According to HSEsol, Ca₂YPt₉ (C2/m) has an electronic DOS in a window of about ±0.4 eV centered on the Fermi energy of 0.493 states/eV per atom.
At the r2SCAN meta-GGA level, silicon incorporated on the aluminum sublattice (next to 8 Al, 2 Nb, 1 Ta and 1 W) in TaNbWAl₉ (Fmm2) (on 1 of 27 sublattice sites) shows an electronic DOS in a window of about ±0.4 eV centered on the Fermi energy of 0.329 states/eV per atom.
According to r2SCAN+D4, a (101̄0) slab of Mg₂Tl (P6̄2m) (film thickness 21.1 Å) (remark: doubtful: it includes the strain energy of another functional's geometry) has a specific surface energy of 0.72 J/m².
At the PET-OMat-S (machine-learned potential) level, La3Rh2In3 (P-62m) shows a polycrystalline shear modulus in the Voigt-Reuss-Hill approximation of 15.47 GPa, a Young's modulus (Voigt–Reuss–Hill average) of 42.77 GPa, an elastic modulus C11 of 80.08 GPa, an elastic modulus C12 of 56.00 GPa, an elastic modulus C13 of 52.86 GPa and an elastic modulus C33 of 67.13 GPa.
At the MACE-MPA-0 (machine-learned potential) level, Rb₈Na₄BiAs₃ (Imm2) shows a formation energy of -0.33 eV per atom.
At the r2SCAN meta-GGA level, a neutral Rh vacancy (site 4 of 4) in Rh7In3 (P-1) (30-atom cell, In-rich) shows a defect formation enthalpy ΔHf of 0.94 eV.
According to DSH, a neutral vacancy on the manganese sublattice (10-fold site) in BaSr₂Mn₂Si₄O₁₄ (C2) (46-atom host supercell) has a calculated largest energy gap near the Fermi level of 4.062 eV, a calculated E_gap (HOMO-LUMO) of 4.062 eV, a net spin magnetisation per cell of 9 μB and a largest local magnetic moment (spin contribution) of 3.040 μB.
According to r2SCAN meta-GGA, Mn₆GeSi (P4/mmm) has an electronic DOS in a window of about ±0.4 eV centered on the Fermi energy of 0.779 states/eV per atom, a spin polarization ratio near the Fermi energy of -22.14 % and a largest local magnetic moment (spin contribution) of 3.204 μB.
According to r2SCAN+D3(BJ), a sheet of CdI2 (R-3m) (2 layers) has an E_vac − E_VBM of 6.62 eV.
At the HISS+SOC level, a (101) slab of LaY₄Ag (P4/mmm) (film thickness 10.4 Å) shows a calculated energy gap of 0.00 eV.
At the DFT (PBEsol) level, germanium incorporated on the phosphorus sublattice in Ag₃PSe₄ (Pmn2₁) (on 1 of 4 sublattice sites) shows a substitution energy of -0.31 eV.
According to MS0, palladium incorporated on the copper sublattice in AgCu₄Bi (F4̄3m) (on 1 of 16 sublattice sites) has an electronic DOS in a window of about ±0.4 eV centered on the Fermi energy of 0.298 states/eV per atom.